First-principles data

| Compound | Symmetry | Method | Bulk modulus [GPa] |
|---|---|---|---|
| Ga2AlAsTe3 | Cc | r2SCAN+rVV10 | 41 |
| Heusler Rh2MnSn | Fm-3m | r²SCAN | 187 |
| AlGaCu2Se4 | I-4 | r2SCAN+rVV10 | 74 |
| CuY2Ge3 | Fmmm | r2SCAN+rVV10 | 96 |
| HgCu2GeSe2S2 | C2 | r²SCAN | 69 |
| Os2ThSiC | Cmcm | r²SCAN | 228 |
| Au7Pd5 | C2/m | r2SCAN+rVV10 | 179 |
| FeGe8As7Te20 | Cm | r2SCAN+rVV10 | 35 |
| Cs3Ca2Cl7 | I4/mmm | r2SCAN+rVV10 | 24 |
| ZrTeSe | P21/m | r2SCAN+rVV10 | 28 |
| Ga2MoTi3 | P-3m1 | r²SCAN | 153 |
| Lu5C2Cl9 | P-1 | r²SCAN | 38 |
| ZrSrTe3 | Pnma | r2SCAN+rVV10 | 39 |
| langasite-type Ba3Zn3TeO14P2 | - | r²SCAN | 88 |
| SbAsTe3 | C2/m | r2SCAN+rVV10 | 26 |
| Al4CoEr2Ge2 | I4/mmm | r²SCAN | 102 |
| CuRhSr | Imma | r²SCAN | 90 |
| Zn4Rh3Li | I4/mmm | r²SCAN | 148 |
| Al3CuSc2 | R-3m | r²SCAN | 101 |
| CuCoHf2Ge2 | P3m1 | r²SCAN | 155 |
| ZnSc2N | P63/mmc | r2SCAN+rVV10 | 108 |
| FeMg7Li8Rb8O16 | Cm | r²SCAN | 59 |
| TiTe | P63/mmc | r²SCAN | 59 |
| Ga6FeTb4Ge6 | Im-3m | r²SCAN | 83 |
| orthorhombic RuMoP | - | r²SCAN | 277 |
| Ag9Cu11 | Cm | r²SCAN | 126 |
| NbZrB3 | Cmcm | r²SCAN | 257 |
| GaSnO4B | Pnma | r²SCAN | 89 |
| Cr2Ba3S6 | R-3c | r²SCAN | 58 |
| PbRhSr | Pnma | r²SCAN | 67 |
| Mg2Ta2O7 | P21/c | r²SCAN | 86 |
| Al2MgS4 | Pnma | r2SCAN+rVV10 | 74 |